Simulation summary

Q: What does HSE06-D3//r²SCAN+rVV10 give for SiH(NMe2)3 adsorbed on hydroxylated α-Al2O3(0001), with 15.3 bridging OH per nm² (coverage 0.73 per nm², intact) (remark: not checked against measurements)?
A: The E_ads (negative for stable adsorption) is -0.99 eV.

Task: estimate the optB88-vdW//rev-vdW-DF2 result for the surface step SiCl* + H* → HCl* + Si* over Si-terminated CoSi2(111) (remark: the same calculation in rev-vdW-DF2 missed its lab check).
Answer: reaction barrier referenced to the separately adsorbed reactants 1.71 eV

Task: estimate the PBEsol on r²SCAN geometries result for Cu_i in amorphous SnO2 (+2 charge state, Fermi level at the middle of the gap, averaged over supercells using the most stable site in each) (remark: not checked against measurements; a learned potential made the glass).
Answer: E_sol (ref. bulk Cu) -1.73 eV and E_sol vs. isolated Cu atom -5.81 eV

Task: estimate the rev-vdW-DF2 result for the reaction CCN* → C2* + N* on Al-terminated γ-TiAl(110) (remark: this method missed its lab check).
Answer: energy barrier for the surface reaction from the adsorbed initial state 0.54 eV

Task: estimate the RPBE//rev-vdW-DF2 result for CH3Cl(ads) → CH3(ads) + Cl(ads) on the Co(0001) surface (remark: not checked against measurements).
Answer: reaction energy for separately adsorbed reactants and products -1.27 eV

Q: What does r²SCAN+rVV10 give for a surface N atom (bonded to 2 H, and to S of the adsorbate; 1.5 Å above the adsorbate-free surface's top heavy atom) beside reacted atomic S (turned into H2NS (with NH2 from the slab, on Si)) on β-Si3N4(0001) with 6.0 NH2 and 6.0 NH per nm² (coverage 0.67 per nm²) (remark: other products may be lower)?
A: The bond distance R(N–H) is 1.01 angstrom and the interatomic distance of the N-S bond (substrate to adsorbate) is 1.77 angstrom.

Q: What does ωB97X-D3(BJ) give for gaseous cyclohexanone?
A: The zero-point energy is 4.149 eV.

Task: estimate the r²SCAN result for ε-InNi (P6/mmm) (remark: not checked against measurements).
Answer: percentage Ni s character of the projected density of states at the Fermi level 2 %, Ni p-orbital share of the PDOS at EF 1 %, Ni d-state weight in the summed PDOS at EF 57 %, percentage In s character of the projected density of states at the Fermi level 3 % and In p-orbital share of the PDOS at EF 36 %

Task: estimate the r²SCAN+rVV10 result for the reaction [C2H5O]* + RuCp2 → C5H5* + [C2H5O]Ru(C5H5) (RuCp2 = bis(cyclopentadienyl)ruthenium) at a full inhibitor layer of ethanol (bound by EtOH → C2H5O* + ½ H2; 4.7 per nm²) on bare Cu(111) surface (A = 1.48 nm² per cell) (remark: not checked against measurements; a lower path may exist; an inhibitor lifts off the surface, over an unknown barrier; from a constrained structure, not a true saddle; the true top may be higher).
Answer: transition-state energy relative to the separated reactants 2.46 eV and transition-state energy relative to the adsorbed state 3.01 eV

Q: What does r²SCAN + SOC give for Ir2Lu3Ge3 (Cmcm) (r2SCAN-relaxed structure, a < b < c)?
A: The Fermi velocity averaged over the Fermi surface is 4.66 ×10⁵ m/s.

Task: estimate the HSE06 result for O_i in a-In-Ga-O (In:Ga = 2:1) (at a site where it rests at charge 0 as a peroxide ion, with O bonded to Ga at 2.14 Å, In at 2.24 Å, In at 2.44 Å, and O bonded to Ga at 2.05 Å, In at 2.23 Å, In at 2.40 Å, In at 2.63 Å) (remark: a learned potential made the glass; not checked against measurements, and a related check on crystals missed; a single hole may be bound too weakly; one site in one model).
Answer: effective electron–electron correlation energy U -0.57 eV

Task: estimate the RPBE//rev-vdW-DF2 result for the reaction NH* + O* → OH* + N* on Ir(211) (remark: not checked against measurements).
Answer: reaction energy for separately adsorbed reactants and products 0.15 eV

Task: estimate the r²SCAN on r²SCAN+rVV10 geometries result for a C atom (bonded to H, 2 C and Hf; C-C 1.42 Å, C-Hf 2.50 Å; one of 4 alike) of gaseous methoxo(methyl)bis(methylcyclopentadienyl)hafnium (Hf(MeCp)2Me(OMe)) (free gas-phase molecule).
Answer: Bader effective charge of carbon in the ground state -0.20 e, Q_Bader of C (final state, incl. core-hole charge) -1.28 e and initial-state ΔBE(C 1s) range across like atoms (max − min) 0.26 eV

Task: estimate the r²SCAN ΔSCF on r²SCAN+rVV10 geometries result for a surface Hf atom (bonded to 5 O, and to O of the adsorbate; 0.8 Å below the adsorbate-free surface's top heavy atom) beside intact adsorbed MeOH on clean (001) face of HfO2 in the monoclinic phase (θ = 0.95 nm⁻²) (remark: its lab check passed, but had no case like this; the surface is metastable, as it has a lower form; at best metastable, as a reacted form is lower; less sure for a transition metal in a compound).
Answer: ΔBE(Hf 4f7/2) vs. the substrate peak 0.11 eV, Hf 4f7/2 initial-state shift vs. the substrate line -0.06 eV and Hf 4f7/2 final-state shift vs. the substrate line 0.17 eV

Task: estimate the rev-vdW-DF2 result for subsurface interstitial C under the Rh(110) surface (1.6 C atoms/nm², most stable site 2.15 to 4.3 Å deep).
Answer: maximum host-atom displacement Δr_max 0.15 angstrom and host strain energy E_strain 0.65 eV

Task: estimate the r²SCAN result for a Ga atom (bonded to 5 O; 3.46 Å from the defect) at interstitial H (charge -1; as a hydroxyl; nearest metals Zn at 2.3 Å, Ga at 2.4 Å, Ga at 2.4 Å, In at 2.8 Å and In at 3.2 Å) in amorphous phase of In-Ga-Zn-O with 1:3:2 cation stoichiometry (remark: not checked against measurements; a learned potential made the glass; metals trap two of the electrons, and in HSE06 such forms are almost never as stable as charge +1; includes a lasting rearrangement of the glass; without the cell's charged background, about 0.2 eV higher per unit of positive charge; with the core hole its sign may differ).
Answer: initial-state Ga 1s binding energy relative to the average for gallium in the defect-free film 0.35 eV and initial-state Ga 1s core-level shift (CLS) from the same atom's binding energy in the pristine structure 0.22 eV

Task: estimate the PBEsol result for Mg-substituted polar orthorhombic Hf0.5Zr0.5O2 with Mg on 6.25% of cation sites and 3.12% of the O sites vacant to compensate it ((111) thin film under +2% biaxial strain, one quasirandom Hf15Zr15Mg2O62 supercell) (remark: not checked against measurements).
Answer: unit-cell dimension a 5.262 angstrom, b-axis length 5.083 angstrom and lattice constant c 5.083 angstrom

Task: estimate the PBE0-D3(BJ)//ωB97X-D3(BJ) result for the gas-phase dissociative ionization e⁻ + SiMe2(OMe) → SiMe2 + OCH3⁺ (rearranged) + 2 e⁻ (remark: not checked against measurements).
Answer: thermochemical reaction threshold ΔE(0 K) 11.11 eV

Q: What does LDA give for the planar-constrained layered hexagonal phase of AlN with 4.17% of the cations replaced by Hf and 4.17% of the anions by C (fully relaxed, single Al46Hf2C2N46 SQS) (remark: not checked against measurements)?
A: The unit-cell dimension a is 3.298 angstrom and the lattice constant c is 4.152 angstrom.

Q: What does transition-state theory on rev-vdW-DF2//r²SCAN+rVV10 give for the reaction O-H* + GeCl4 → O-GeCl3* + HCl on dried amorphous SiO2, with strained, exposed Si and 1.4 free OH per nm² (1.45 nm² cell, gas at 10 Pa) (remark: not checked against measurements; one patch of a glass that a learned potential made; the slab has a lower form)?
A: The Arrhenius activation energy for desorption of the gaseous product at 250 °C is 0.17 eV and the common logarithm of k_des in s⁻¹ for the volatile product at 250 °C is 12.7.

Task: estimate the HSE06 (partly with r²SCAN force constants) + T-matrix and Boltzmann transport result for C at the Si position in zincblende Ge0.5Si0.5 (F-43m) (modeled as ordered, uncharged defect) (remark: the same calculation in r2SCAN missed its lab check; the real, disordered material conducts heat much less well).
Answer: critical defect concentration for a 10% drop in κL at 300 K 1.8e+19 cm⁻³ and critical defect concentration for a 50% drop in κL at 300 K 3.6e+20 cm⁻³

Q: What does r²SCAN give for elemental ruthenium (P6_3/mmc) (under [10-10] uniaxial tensile stress) (remark: this method missed its lab check)?
A: The tensile σ_ideal (first true-stress peak) is 40.5 GPa and the ideal strength to Young's modulus ratio is 0.079.

Task: estimate the PW6B95-D3(BJ)//ωB97X-D3(BJ) result for the product-side complex on the gas-phase ligand-exchange pathway from GeCl4 + Al(CH3)3 to GeCl3CH3 + Al(CH3)2Cl (singlet state) (remark: not checked against measurements).
Answer: relative enthalpy at 298 K (vs. separated reactants) -160.7 kJ mol⁻¹

Q: What does RPBE//rev-vdW-DF2 give for CH3CH2CH2C adsorbed on Ru/Si-terminated CsCl-type RuSi(110) (remark: the same calculation in rev-vdW-DF2 missed its lab check)?
A: The formation energy referenced to gas-phase CH4 and H2 is 4.30 eV.